Simulation summary

[rev-vdW-DF2] Ru(chd)(CO)3 adsorbed on Al-terminated RuAl(100) precovered with 22.3 Ru per nm², 1.61 nm² cell, chd: 1,3-cyclohexadiene (remark: this method missed its lab check on clean surfaces; the surface itself rearranges; the layer rearranges into a higher form than its reference, and a lower one may exist; an adsorbate's ring lies on the surface, and has nearly left its metal; it may split as it lands; the search may have missed a lower arrangement of the layer; it binds differently on the clean surface): change in adsorption energy from the clean surface (positive if weaker) = -4.17 eV
[r2SCAN ΔSCF on HSE06 geometries] amorphous SiO2 with an amorphous Al2O3 overlayer, O atom (bonded to 3 Al at 1.78 to 1.80 Å; 2.3 Å from the defect's centre; 2.8 Å into the amorphous Al2O3 from the interface) at an O vacancy (charge +1; spin moment 1 μB; 2.6 Å into the amorphous Al2O3 from the interface) in a stack (remark: atoms' shifts narrowly missed their lab check; one small model of the interface; the mean of any spin-split line; not converged with the cell's size): core-level O 1s binding-energy shift (relative to the same atom without the defect) = 0.74 eV
[ωB97M-V/SMD//B3LYP-D4] Al–O bond cleavage in the aluminum silicate cluster model Al(OH)2(H2O)–OSi(OH)3 by HF with H3O⁺ in aqueous solution, 3 extra explicit H2O, [preassociated etchant] = 1 M, via initial coordination of the entering group to the metal (remark: this method missed its lab check; includes the metal's uptake of water; the metal may hold too few waters; forms with a further bridge, which can be much lower, were left out): Gibbs energy of the product complex relative to the separated reactants (25 °C) = -77.2 kJ/mol
[LAK on r2SCAN geometries] GaP (F-43m) with C on 1.56% of the Ga sites (3.9×10²⁰ cm⁻³), periodic array of neutral dopants, at the undoped r2SCAN lattice, no spin-orbit coupling (remark: not checked against measurements): calculated mean energy of the majority-spin impurity band in the gap (above the valence band edge) = 1.64 eV, calculated bottom of the majority-spin impurity band in the gap (above the valence band edge) = 1.30 eV, calculated top of the majority-spin impurity band in the gap (above the valence band edge) = 1.74 eV, filling of the majority-spin impurity band in the gap = 57 %, share on C of the majority-spin impurity band in the gap = 19 %, share on C's neighbors of the majority-spin impurity band in the gap = 34 %
[ωB97M-V/SMD//B3LYP-D4] the aqueous oxidation of the Si-Si bond of Si(SiH3)2F-SiH3 (a cluster model of silicon) by ClO⁻, 3 further explicit waters, etchant at 1 mol/L, multistep oxidation (remark: this method missed its lab check; the change with temperature is unreliable; rough, as its top isn't a saddle; only the oxidant's O transfer was searched, and its Cl transfer may be much faster): Gibbs energy barrier at 80 °C (largest rise from the reactants or any minimum reached first) = 44.5 kJ/mol, log10 of the Eyring rate per bond in s⁻¹ (80 °C, 1 mol/L of etchant) = 6.3
[harmonic transition-state theory on optB88-vdW//rev-vdW-DF2] reaction Sc(Me-amd)Cp2* → Sc(cyclo[CCHCHCHCH])(Me-amd)(Cp)* + H* on Al/Sc-terminated Al3Sc(111) precovered with 10.3 Sc per nm², 2.03 nm² cell, Me-amd: N,N'-dimethylacetamidinate (remark: the same calculation in rev-vdW-DF2 missed its lab check on clean surfaces' barriers; the barrier may be far too high, as the path may not begin at the reactant's lowest pose; the surface itself rearranges; the program warned about an electronic state; the barrier may be far too high, as the top wasn't joined to the reactant; no saddle, as the path falls straight to the products; may be too fast, as any rise to the separated fragments isn't counted): log10 of the reaction probability per collision from the gas (300 °C) = 0.0
[r²SCAN] Ga-Zn-O in the amorphous phase (Ga:Zn at. ratio 1:5), O atom (bonded to 4 Zn; 3.59 Å from the defect) at an O vacancy (charge +2; the missing O was bonded to 1 Ga and 3 Zn; nearest metals Zn at 1.8 Å, Zn at 2.1 Å, Zn at 2.3 Å, Ga at 2.5 Å and Zn at 3.2 Å) (remark: such values missed their lab check; a learned potential made the glass): quadrupole coupling C_Q of ¹⁷O = -1.94 MHz, field-gradient asymmetry η = 0.71
[LDA] Ce-doped polar orthorhombic HfO2 (Pca2₁) with Ce on 12.5% of cation sites, (001) film, -2% biaxial strain, Hf28Ce4O64 SQS cell, homogeneous polarization switching via the tetragonal phase (remark: the same calculation in r2SCAN+rVV10 missed its lab check; real films switch at far lower fields): intrinsic coercive field from the path's steepest slope (forward) = 12.4 MV/cm, intrinsic coercive field from the path's steepest slope (backward) = 11.5 MV/cm
[PBEsol on HSE06 geometries] monoclinic HfO2 in P2_1/c, #14, carbon on the oxygen site next to lanthanum on the hafnium site (CO–LaHf), charge -2, spin 1/2, on the O site with 4 Hf at a mean 2.20 Å, about C1 symmetry, nucleus: O with 3 Hf at 2.04 to 2.17 Å, 2.85 Å from the atom with the most spin: isotropic ¹⁷O hyperfine coupling a = -10.3 MHz, axial ¹⁷O hyperfine coupling b (A∥ = a + 2b) = -5.03 MHz, quadrupole coupling eQVzz/h of ¹⁷O = -0.62 MHz, net spin on the atom (in its Voronoi cell) = 0.036 electrons
[RPBE on r2SCAN geometries] cubic RuSi in Pm-3m, #221, palladium on the silicon site (PdSi) (remark: not checked against measurements; may not be converged with the cell's size): solution energy (against bulk Pd and bulk Si) = 1.69 eV
[r2SCAN ΔSCF on r2SCAN+rVV10 geometries] clean (111) facet of bixbyite-structured In2O3, surface In atom (bonded to 5 O, and to Cl of the adsorbate; 0.9 Å below the adsorbate-free surface's top heavy atom; one of 2 alike) beside reacted BCl3 (split into BCl2 (on O) and Cl (on In)), at a coverage of 0.56/nm² (remark: its lab check passed, but had no case like this; its calibration, in a metal, may not carry over; other products may be lower): core-level In 3d5/2 binding energy (from the vacuum level of the adsorbate-free surface, calibrated to one measured line) = 449.66 eV
[CCSD(T)//ωB97X-D3(BJ)] gas-phase dissociative electron attachment e⁻ + FeCp(OH) → FeCp⁻ + OH (remark: not checked against measurements): thermochemical threshold energy at 0 K = 3.80 eV
[r2SCAN+rVV10//rev-vdW-DF2] the reaction Zr(N(CH3)2)(Cp)* → Zr(N(CH3)2)* + (Cp)* on Al-terminated D023-ZrAl3(110) (remark: this method puts whole depositions too far uphill): reaction energy (each species adsorbed separately) = 1.78 eV
[LDA] Si-doped wurtzite AlN with Si on 6.25% of cation sites and charge-compensating vacancies on 2.08% of cation sites, (0001) epitaxial film, biaxial strain of +1%, alloy modelled by one Al44Si3N48 SQS, spatially uniform P reversal passing through hexagonal BN-like layers (remark: not checked against measurements): switching barrier = 305.6 meV per formula unit, energy of the reversed state relative to the start, with the dopants left in place = -0.3 meV per formula unit, spontaneous polarization (half the charge switched along c) = 132.6 μC/cm²
[LAK on r2SCAN geometries] In-Ga-O in the amorphous phase (In:Ga at. ratio 2:1), O atom (of a hydroxyl; neighbours In at 2.03 Å (which has 4 O), In at 2.17 Å (6 O); H at 0.969 Å; 0.97 Å from the defect) at interstitial H (charge +1; as a hydroxyl; nearest metals In at 2.4 Å, In at 2.4 Å, In at 3.0 Å, Ga at 3.1 Å and Ga at 3.1 Å) (remark: such values missed their lab check; a learned potential made the glass): quadrupole coupling C_Q of ¹⁷O = 7.70 MHz, field-gradient asymmetry η = 0.74
[PBEsol on r2SCAN geometries] cubic NbC in Fm-3m, #225, antimony on the niobium site (SbNb) (remark: not checked against measurements; the ideal crystal is unstable in this method): solution energy (against bulk Sb and bulk Nb) = 5.89 eV
[r2SCAN with semicore states] amorphous multicomponent oxide with In, Ga and Zn cations in a mole ratio of 2:1:3, O atom (bonded to 1 Ga and 2 Zn at 1.84 to 1.96 Å), pristine structure from quench run 7 (remark: such values missed their lab check; a learned potential made the glass): quadrupole coupling C_Q of ¹⁷O = 4.47 MHz
[ωB97M-V//ωB97X-D3(BJ)] the product complex of the gas-phase protolysis Ir(EtCp)(CO)2 + HI → IrI(CO)2 + EtCpH, singlet; EtCpH: 1-ethylcyclopentadiene (remark: not checked against measurements): enthalpy at 298 K relative to the separated reactants = -59.8 kJ/mol
[GGA-PBEsol] Pb diffusion along the Σ11 (113)[1-10] symmetric tilt grain boundary in fcc Rh (remark: the same calculation in r2SCAN missed its lab check): segregation energy from its most stable site in bulk Rh (negative if bound) = -0.51 eV
[r2SCAN+rVV10] (2×1)-reconstructed Si(100) surface with each dimer atom capped by a single H, band of the rock of CH3 bonded to Al (the lower in wavenumber of 2 such; 2 modes per cell) at the reacting site after the step Si-H* + AlMe3 → Si-AlMe2* + CH4, in-plane cell area of 1.2 nm² (remark: the product may have lower forms): harmonic wavenumber of the band's lowest mode = 610 cm-1, harmonic wavenumber of the band's highest mode = 640 cm-1
[r²SCAN] alpha-quartz GeO2, hafnium on the germanium site next to a germanium vacancy (HfGe–VGe), charge state 0: Bader charge of O (one atom 3.4 Å from the defect's centre, the 2nd highest in value of 3 sorts there) = -0.62 e, Bader charge of O (one atom 3.4 Å from the defect's centre, the highest in value of 3 sorts there) = -0.55 e, Bader charge of O (one atom 3.5 Å from the defect's centre) = -1.27 e, Bader charge of O (one atom 3.6 Å from the defect's centre) = -1.27 e, Bader charge of Ge (one atom 3.7 Å from the defect's centre) = 2.48 e, Bader charge of O (one atom 4.0 Å from the defect's centre) = -1.29 e
[DD-PBE0 on HSE06 geometries] zinc-blende SiGe, selenium on the silicon site (SeSi), an ordered alloy, charge +1, spin 1/2, about Td symmetry, nucleus: Si with 4 Ge at 2.40 Å, 5.92 Å from the atom with the most spin, mean of 12 alike: net spin on the atom (in its Voronoi cell) = 0.008 electrons
[r²SCAN] amorphous multicomponent oxide with In, Ga and Zn cations in a mole ratio of 3:1:1, O atom (bonded to 3 In and 1 Ga; 3.78 Å from the defect) at an O vacancy with one H 3.6 Å away (charge -1; as H on metal; the missing O was bonded to 2 In and 1 Zn; the metals nearest to the vacant site are In at 1.6 Å, In at 2.1 Å, In at 2.2 Å, Zn at 2.6 Å and Zn at 3.1 Å) (remark: such values missed their lab check; a learned potential made the glass; it may ionize in a larger cell; metals trap two of the electrons, and in HSE06 such forms are almost never as stable as charge +1; the sign means little, as η is near 1): quadrupole coupling C_Q of ¹⁷O = -2.57 MHz, field-gradient asymmetry η = 0.99
[harmonic transition-state theory on RPBE//rev-vdW-DF2] SiH3CH3* splitting into CH3* and SiH3* on the (112) facet of tetragonal MoSi2, Si-terminated, with 2.4 (CH3)3CN per nm² preadsorbed, in-plane cell area 1.65 nm² (remark: a structure isn't fully relaxed; the barrier may be too low, as DFT didn't follow the whole path; the reactant is unbound in this method, so this means little): log10 of the forward rate constant in s⁻¹ (200 °C) = -9.9, log10 of the forward rate constant in s⁻¹ (300 °C) = -6.0, log10 of the forward rate constant in s⁻¹ (400 °C) = -3.2
[RPBE on r2SCAN geometries] cubic HfC in Fm-3m, #225, rhenium diffusing by the vacancy mechanism, replacing hafnium, with a hafnium-site vacancy as its partner (remark: the same calculation in r2SCAN missed its lab check; a lower path may be missing): activation energy of diffusion at a fixed vacancy concentration = 4.05 eV
[binary-encounter-Bethe (BEB) theory on G0W0 levels//ωB97X-D3(BJ)] gaseous GeHCl, name: chlorogermylene (remark: not checked against measurements): electron-impact ionization rate coefficient (Maxwellian electrons, kT = 2 eV) = 2.9e-16 m³/s, electron-impact ionization rate coefficient (Maxwellian electrons, kT = 3 eV) = 2.3e-15 m³/s, electron-impact ionization rate coefficient (Maxwellian electrons, kT = 5 eV) = 1.4e-14 m³/s, electron-impact ionization rate coefficient (Maxwellian electrons, kT = 10 eV) = 6.5e-14 m³/s
[RPBE on r2SCAN+rVV10 geometries] shorted metal-ferroelectric-metal structure of Pca2_1 ZrO2(001) with W(110) as top and bottom electrodes, 8-cation-plane slab, bcc W in-plane strained to the film, sharp interfaces, single domain, polarization measured from the cubic fluorite phase, top interface carrying 1/2 fewer O and 1/2 extra N per outermost cation, P toward the top interface (remark: not checked against measurements): shift of the top interface's electron barrier from the stoichiometric interface's = -0.54 eV
[optB88-vdW//rev-vdW-DF2] CH2 on the Ru(0001) surface at a hexafluoroacetylacetonate precoverage of 1.3 nm⁻², 1.59 nm² cell, hfac: hexafluoroacetylacetonate (remark: the same calculation in rev-vdW-DF2 missed its lab check on clean surfaces): formation energy (against CH4(g) and H2(g)) = 0.44 eV
[PBEsol on HSE06 geometries] GaN, lithium on the gallium site next to phosphorus on the nitrogen site (LiGa–PN), charge -1, spin 1/2, about C3v symmetry, nucleus: N with 4 Ga at 1.95 to 1.96 Å, 3.4 Å from the atom with the most spin, mean of 3 alike: isotropic ¹⁴N hyperfine coupling a = 4.26 MHz, axial ¹⁴N hyperfine coupling b (A∥ = a + 2b) = 1.71 MHz, quadrupole coupling eQVzz/h of ¹⁴N = 0.25 MHz, net spin on the atom (in its Voronoi cell) = 0.033 electrons
[r2SCAN+rVV10] α-cristobalite SiO2(101) surface with 4.9 single silanol groups per nm², band of the Hf-N stretch of N bonded to two C and Hf (mixed with the rock of CH3 bonded to N; symmetric N-C stretch of CH3 bonded to N; 2 modes per cell) at the reacting site after the step B-O-H* + Hf(NMe2)4 → B-O-Hf(NMe2)3* + HNMe2 (earlier: BCl3 binds at O-H and loses Cl as HCl, then H2O replaces the grafted group's Cl with OH, releasing HCl (twice)), in-plane cell area of 1.6 nm² (remark: such values missed their lab check in r2SCAN+rVV10; the product may have lower forms): harmonic wavenumber of the band's lowest mode = 537 cm-1, harmonic wavenumber of the band's highest mode = 544 cm-1
[transition-state theory on ωB97M-V//r2SCAN+rVV10 with a CCSD(T) cluster correction] Ge(100)-(2×1) with mixed SH/H termination, one SH and one H on every dimer, all SH on a common side of the row, etch step (*Ge)2(*GeH)Ge(SH) + HF(g) + H2O(g) → (*Ge)2(*GeH)GeF + H2O(g) + H2S(g) (HF replacing SH, with H2O as the proton's relay), the site Ge atom begins bonded to S at 2.26 Å and to Ge at 2.45, 2.46, 2.50 Å, 1.28 nm² lateral cell (remark: r2SCAN+rVV10 missed its lab check on barriers): log10 of the rate constant of crossing the barrier in s⁻¹ (from the adsorbed state, 25 °C) = -11.9, log10 of the rate constant of crossing the barrier in s⁻¹ (from the adsorbed state, 250 °C) = -1.8, log10 of the rate constant of crossing the barrier in s⁻¹ (from the adsorbed state, 600 °C) = 3.5
[r2SCAN+rVV10] niobium cluster (n = 5) on a monolayer MoTe2 support, adsorbed without reacting with the surface (remark: this method missed its lab check; the flat form isn't level): energy of the heaped or upright form less the flat-lying form = -1.57 eV